First-principles data

Crystal	Case	Method	Remark	log10 of the backward rate constant in site⁻¹ s⁻¹ at 300 °C and unit coverages	log10 γ at 300 °C, γ = reaction probability per gas-surface collision
the reaction CO* → C* + O* on Ru/Si-terminated CsCl-type RuSi(110) precovered with 14.4 Si per nm²	0.97 nm² cell	harmonic transition-state theory on optB88-vdW//rev-vdW-DF2	the same calculation in rev-vdW-DF2 missed its lab check on clean surfaces' barriers; the surface itself rearranges	-15.6	-7.8